First-principles data

CCSD(T)//ωB97X-D3(BJ) run on Mn(CO)₃ + Br⁻ channel of DEA to gaseous MnBr(CO)₃ (remark: not checked against measurements; some of this molecule's thresholds have a large triples correction; spin-contaminated) finished: thermodynamic threshold (T = 0 K) = 0.72 eV
CCSD(T)//ωB97X-D3(BJ) run on the gas-phase dissociative electron attachment e⁻ + LaCl2(NEtMe) → LaCl(NEtMe) + Cl⁻ (remark: not checked against measurements) finished: thermodynamic threshold (T = 0 K) = 1.85 eV